Computed values

When C3Si2Ti (P3m1) (+1% biaxial strain parallel to (10-10)) is calculated with PET-OMAD-S+D3(BJ) (machine-learned potential), the E_strained − E_unstrained is 2.969 meV per atom and the average in-plane stress (tensile positive) is 4.274 GPa.
When chalcopyrite AGSe is calculated with PBEsol, the calculated VBM–CBM gap is 0.23 eV. Experiment gives it a band gap of 1.83 eV (chalcopyrite, 300 K).
We ran AFQMC on ClSe2 (C2/m) and found that its cohesive energy is 2.295 eV per atom.
When As5Ba4P7 (P1) is calculated with HSE06, the highest Γ-point phonon frequency of the simulation cell is 467.4 cm⁻¹ and the excess enthalpy over a mechanical mixture of P21/c BaP3 and P21/c BaAs3 is 18.23 meV per atom.
We ran PBEsol on CuF6Te (Fm-3m) (remark: without LO-TO splitting) and found that its highest phonon wavenumber at q = 0 (without LO–TO splitting) is 501 cm⁻¹.
When Mo3TaTi2 (Cmmm) is calculated with HISS, the average DOS within approximately ±0.2 eV of the Fermi level is 1.117 states/eV per atom.
When GeNb3V2 (Cmmm) is calculated with OFR2 (remark: doubtful: it includes the strain energy of another functional's geometry), the E_form is -0.14 eV per atom.
We ran LDA on C3GePbSi2Sn (Cm) and found that its calculated VBM–CBM gap is 0.00 eV.
When Cl6GeKTl (F-43m) (lattice fixed to that of CsKGeCl6) is calculated with vdW-DF, the calculated VBM–CBM gap is 1.40 eV.
We ran HSE06 on SrSnTe2 (Cm) and found that its calculated VBM–CBM gap is 1.10 eV.
We ran MACE-MPA-0 (machine-learned potential) on HfTiMo6 (Cmmm) and found that its V/N is 16.4 Å3/atom.
We ran HISS on MgPb2S4Sn (P2/m) (uniaxially strained by -1.2% along [100]) and found that its calculated VBM–CBM gap is 0.18 eV.
We ran r2SCAN on Ru2Al3 (I4/mmm) (-3% biaxial strain in the (110) plane) and found that its average DOS within approximately ±0.2 eV of the Fermi level is 0.228 states/eV per atom, its E_strained − E_unstrained is 33.83 meV per atom and its average in-plane stress (tensile positive) is -14.37 GPa.
We ran PBEsol on Ge2Pd (Pnnm) and found that its softest optical mode frequency at q = 0 (negative if unstable) is 53.72 cm⁻¹.
We ran r2SCAN on Zr2Cu2Si2AsP (P4mm) and found that its phonon contribution to the basal-plane electrical resistivity at room temperature is 13.25 μΩ cm, its e-ph resistivity at room temperature (I ∥ c) is 39.61 μΩ cm, its electron-phonon coupling strength λ is 0.172 and its electron mean free path at room temperature is 19.68 nm.
When CHfInSc2 (P4/mmm) is calculated with rSCAN, the average DOS within approximately ±0.4 eV of the Fermi level is 0.395 states/eV per atom.